AuCu3-type UPb3, (111)-oriented surface, thickness t = 10.9 Å by r2SCAN meta-GGA (remark: not the ground state; doubtful) → work function 3.74 eV
InGa2As2Sb (I-4m2, #119), (100)-oriented surface, thickness t = 8.4 Å by HSE06 hybrid DFT → electron affinity 3.79 eV
Mo3SnS7Te (P3m1, #156), Sb at the Mo position (Sb_Mo) (site 1 of 3), with 16.7% antimony by rVV10 → density of states within about 0.4 eV of the Fermi level 0.183 states/eV per atom
Mg2ZnTe3 (Cc, #9), (010)-oriented surface, thickness t = 20.1 Å by HSEsol → ionization energy 6.20 eV